Simulation summary

When the gas-phase ion-pair formation e⁻ + Ir(NMe2)3 → Ir(NMe2)2⁻ + NMe2⁺ (rearranged) + e⁻ is calculated with r2SCAN-D4//ωB97X-D3(BJ) (remark: not checked against measurements), the thermochemical onset at 0 K is 7.94 eV.
When the gas-phase dissociative electron attachment e⁻ + Pd(OH)(dmap) → Pd(dmap) + OH⁻ (dmap: 1-dimethylamino-2-propoxo) is calculated with r2SCAN-D4//ωB97X-D3(BJ) (remark: not checked against measurements), the thermochemical onset at 0 K is 1.48 eV.